Simulation summary

Task: estimate the HSE06 + one-dimensional multiphonon theory result for interstitial C in diamond cubic Si in Fd-3m (net spin 1 μB at charge +1 and 0 μB at charge 0) (remark: other routes probably dominate; such values missed their lab check badly, and real capture can be far faster).
Answer: hole capture cross-section σ_p at 450 K via direct multiphonon emission, defect charge q = 0 before capture 1e-15 cm², nonradiative hole capture coefficient at room temperature, direct multiphonon emission, for a centre initially in charge state 0 1e-08 cm³/s and E_a(σ_p) near 300 K, q = 0 before capture 0.03 eV